Simulation summary

- LiRh2Ga [Fm-3m], on the lattice of LiRh2Al: HSE06 lowest optical-branch frequency at the BZ center (negative for an imaginary mode) 192.2 cm⁻¹
- CdCu₂S₂SnTe₂ [Fmm2], at 2 GPa: MACE-MPA-0 (machine-learned potential) lowest optical-branch frequency at the BZ center (negative for an imaginary mode) 48.36 cm⁻¹
- TiSe2 [P63mc], +1.6% biaxial strain in the (0001) plane, other dimensions held: optB88-vdW lowest optical-branch frequency at the BZ center (negative for an imaginary mode) 27.35 cm⁻¹
- rubidium silver aluminum bromide (Rb₂AgAlBr₆) [Fm-3m], in the Rb₂AgAlCl₆ lattice: PBEsol lowest optical-branch frequency at the BZ center (negative for an imaginary mode) -46.36 cm⁻¹, birefringence (n_e − n_o) 0.000
- magnesium yttrium selenide (MgY₄Se₇) [Cm], under uniaxial strain of +2% in the [010] direction: PBEsol lowest optical-branch frequency at the BZ center (negative for an imaginary mode) 43.04 cm⁻¹
- scandium indium sulfide (ScInS₂) [R3m]: PBEsol lowest optical-branch frequency at the BZ center (negative for an imaginary mode) 48.29 cm⁻¹
- intermetallic La₂Zn₃InAl₄ [Amm2]: PBEsol lowest optical-branch frequency at the BZ center (negative for an imaginary mode) 72.91 cm⁻¹
- sodium lanthanum selenide (NaLaSe₂) [P-3m1]: PBEsol lowest optical-branch frequency at the BZ center (negative for an imaginary mode) 77.91 cm⁻¹, average high-frequency dielectric constant 5.962, average κ_L at 300 K 2.008 W m-1 K-1, lattice thermal conductivity perpendicular to the c axis at 300 K 2.568 W m-1 K-1, c-axis κ_lat at 300 K 0.888 W m-1 K-1, lattice thermal conductivity (κ_xx + κ_yy + κ_zz)/3 at 300 K with one isotope per element 2.021 W m-1 K-1
- cadmium mercury zinc selenide (CdHg₄Zn₃Se₈) [R3m]: PBEsol lowest optical-branch frequency at the BZ center (negative for an imaginary mode) 14.88 cm⁻¹, average κ_L at 300 K 1.017 W m-1 K-1, lattice thermal conductivity perpendicular to the c axis at 300 K 1.158 W m-1 K-1, c-axis κ_lat at 300 K 0.735 W m-1 K-1, lattice thermal conductivity (κ_xx + κ_yy + κ_zz)/3 at 300 K with one isotope per element 1.027 W m-1 K-1
- strontium iridium germanide (SrIrGe₃) [I4mm]: PBEsol lowest optical-branch frequency at the BZ center (negative for an imaginary mode) 97.11 cm⁻¹
- anatase HfO₂, at 12 GPa: r2SCAN lowest optical-branch frequency at the BZ center (negative for an imaginary mode) 123.6 cm⁻¹
- In2BAl2N5 [R3m]: PBEsol lowest optical-branch frequency at the BZ center (negative for an imaginary mode) -61.71 cm⁻¹